Computed values

Calculations on a dangling bond of Ge3≡Ge• type near the Ge(001)/HfO₂ interface (0.6 Å above the lower Ge(001)/HfO₂ interface, in the Ge, interface 2) with HISS (remark: one site in one model; the same calculation in HSE06 failed its lab check on Si and SiC) yield an ε(0/-1) − E_VBM, Ge of 0.25 eV.
Calculations on Ge DB with Ge_2O backbonding near the Al₂O₃/Ge(001) interface (0.2 Å above the lower Ge(001)/Al₂O₃ interface, in the Ge, interface 2) with HISS (remark: one site in one model; the same calculation in HSE06 failed its lab check on Si and SiC) yield an ε(+1/-1) − E_VBM, Ge of 0.47 eV.
With HISS, we obtain for interstitial H near the interface of pseudomorphic Ge on Si(001) (2.7 Å into the Si from interface 1, bonded to 1 Ge + 1 Si at charge +1, bonded to 1 Si at charge -1) (remark: one site in one model; one charge is only metastable; the same calculation in HSE06 missed its lab check) an ε(0/-1) − E_VBM, Ge of -0.30 eV.
Calculations on a Ge dangling bond back-bonded to three Ge atoms near the GeO₂/Ge(001) interface (model 2) (0.0 angstroms inside the germanium from interface 2) with TASK (remark: one site in one model; one charge is only metastable; the same calculation in HSE06 failed its lab check on Si and SiC) yield an ε(+1/0) − E_VBM, Ge of -0.67 eV and an ε(0/-1) − E_VBM, Ge of -0.11 eV.